* CuAl2 (I4/mcm, #140), unsupported (100) film with a thickness of 0.8 nm, made, 8 atomic layers, both faces Al-terminated and cut 1.09 Å above the next Al layer, with 3.5 H atoms/nm² adsorbed in an ordered layer on the top face: PBEsol on rescaled r2SCAN geometries (remark: not checked against measurements) adsorption energy per H atom relative to ½ H2 (negative = bound, no ZPE) 0.00 eV